DFT results

formula; space group; system; functional; remark; result
Ca2MgPAs; No. 36; biaxially strained by +1.6% in the (010) plane; DD-PBE0; -; computed smallest direct gap 2.248 eV
NbCo2Cu; No. 123; -; DFT-r2SCAN; -; lowest zone-center optical phonon frequency (negative if imaginary) 153.9 cm^-1
LiLuNiSn; No. 216; +2% biaxial strain parallel to (001), zero out-of-plane strain; DFT-HSE06; without LO-TO splitting; highest phonon wavenumber at q = 0 (without LO–TO splitting) 365 cm^-1
ordered Cs0.5Rb0.5S; No. 44; -; GAM; -; formation enthalpy -0.8 eV/atom